LiNbO3-type ZnGeO3 (space group R3c) by DFT-HSE06 => cell volume per atom 9.5 Å³/atom